Pd3Sb (Pm-3m, #221) was studied in r2SCAN, where its average volume per atom equals 16 Å3/atom.
Within r2SCAN+rVV10, B1 gallium(III) nitride (under biaxial strain of +1.5% in the (110) plane) is found to have an E(ε) − E(0) of 7.397 meV atom⁻¹ and a mean biaxial stress (tension positive) of 8.281 GPa.
ZrTa2Fe3 (P4/mmm) was studied in PET-OMat-S (machine-learned potential) (remark: without LO-TO splitting), where its ω_max(Γ) equals 227 1/cm.
TiNbZn4 (F-43m) (-4.5% biaxial strain in the (001) plane) was studied in r2SCAN, where its crystal density equals 8.011 g/cm^3, its mean NN distance equals 2.524 Å, its distance from niobium to the closest atom in its first coordination shell equals 2.826 Å, its longest Nb bond length in the first coordination shell equals 3.007 Å and its strain perpendicular to the (001) plane equals 3.546 %.